DFT results

With r2SCAN+rVV10, we obtain for Pd_5 on bare Si(100)-p(2×2) featuring buckled surface dimers, no passivation (most stable cluster geometry obtained, surface reaction not included) (remark: this method missed its lab check; rests on an intact structure that is metastable against reacting with the surface; the flat form isn't level) an E_b/n relative to isolated gas-phase atoms (positive = bound) of 4.54 eV and a fragmentation energy into adsorbed clusters of 3 and 2 atoms of 0.73 eV.